Simulation summary

| compound | space group | system | method | remark | result | measured |
|---|---|---|---|---|---|---|
| (100) Ag₂CdGeS₄ surface | Pna2₁, orthorhombic | - | r²SCAN | - | surface energy 0.28 J/m2 | - |
| Sr₅Mn₅O₁₃ | P4/m, tetragonal | - | r²SCAN+U | - | density 5.40 g/cm³; energy above competing phases 4 meV/atom | - |
| (011̄8) MnNi₄Ga₃ surface | R3̄m, rhombohedral | - | PET-MAD, on structures that it relaxed and DFT didn't | on (01−18), next to Mn | barrier to splitting adsorbed H2 by a learned potential, which relaxed the structures 0.03 eV; transition-state energy for splitting H2 by a learned potential, which relaxed the structures -0.87 eV | - |
| (110) praseodymium dodecaboride surface | Fm3̄m, cubic | - | r²SCAN | - | work function 3.86 eV | - |
| pyrite-type GeN₂ | - | point defect Ir_Ge | r²SCAN, against HSE06's band edges | - | defect's donor level, below the conduction-band bottom 3.53 eV; defect's acceptor level, above the valence-band top 0.96 eV; defect's deepest level, from the nearer band edge 0.96 eV | - |
| MgZr(BO₃)₂ | R3̄, rhombohedral | - | r²SCAN+rVV10 | - | density 3.96 g/cm³; energy above competing phases 15 meV/atom; cohesive energy 6.81 eV/atom | - |
| AgBi₅Nb₄O₁₈ | Cm, monoclinic | neutral point defect V_O, in the oxygen-rich limit | r²SCAN | - | formation energy 4.37 eV | - |
| (101̄3) Zr₂CdN surface | P6₃/mmc, hexagonal | - | r²SCAN | - | surface energy 1.67 J/m2 | - |
| NbBe3 | R-3m | (10-11) surface | r²SCAN | - | surface energy 2.96 J/m2 | - |
| TaNb7 | I4/mmm | (100) surface | r²SCAN | - | work function 4.61 eV | - |
| V2TcRu | Fm-3m | - | r²SCAN | - | density 9.27 g/cm³; energy above competing phases 5 meV/atom; cohesive energy 5.86 eV/atom; states at Fermi level 0.82 per eV per atom | - |
| DyNiRh | Imma, orthorhombic | - | r²SCAN | 4f levels left out | theoretical band gap 0.00 eV | - |
| CsBr₂F | P4/mmm, tetragonal | - | HSE06+D3 | - | formation energy -1.46 eV/atom | - |
| (110) ordered In₀.₈₇₅Ga₀.₁₂₅P surface | F4̄3m, cubic | - | r²SCAN+rVV10 | - | semilocal electron affinity 4.39 eV; semilocal ionisation energy 5.41 eV | - |
| CdGa₂Se₂S₂ | C2, monoclinic | - | HSE06+D3 | - | theoretical band gap 2.85 eV | CdGa2Se2S2 (phase not stated): band gap = 2.67 eV (300 K, direct, absorption) |
| Mn6Fe7 | C2/m | - | r²SCAN | - | largest atomic moment 3.37 μB; magnetisation 0.00 T; size of the spin polarisation at Fermi level 0.00 % | - |
| Ho₂NiIn | P4/mmm, tetragonal | - | r²SCAN | - | bulk modulus 76 GPa | - |
| NASICON-type TlTi₂(PO₄)₃ | - | - | HSE | - | theoretical least direct gap 4.14 eV; theoretical band gap with spin-orbit coupling 4.11 eV; density 4.10 g/cm³; energy above competing phases -20 meV/atom | - |
| (130) Pd₃Ge₂ surface | Cmcm, orthorhombic | - | r²SCAN | - | adsorption energy of H by r2SCAN -0.10 eV; adsorption energy of CO by r2SCAN -0.962 eV; adsorption energy of H less that of CO by r2SCAN 0.86 eV | - |
| (041) ScCuIn₂ surface | Cmcm, orthorhombic | - | r²SCAN+rVV10 | - | work function 4.10 eV | - |
| MgCd₂Se₃ | Imm2, orthorhombic | - | r²SCAN+rVV10 | - | density 4.88 g/cm³; energy above competing phases 9 meV/atom; cohesive energy 3.06 eV/atom | - |
| Hg₂SnSiP₄ | I4̄, tetragonal | - | r²SCANh | - | net magnetic moment 0.00 μB/atom | - |
| Zr₂GeTe | R3m, rhombohedral | - | r²SCAN | - | shear modulus 59 GPa; Young's modulus 148 GPa | - |
| Ni₂TiSi | P6₃/mmc, hexagonal | - | r²SCAN | - | density 6.50 g/cm³; energy above competing phases 43 meV/atom; cohesive energy 5.37 eV/atom; states at Fermi level 0.74 per eV per atom | - |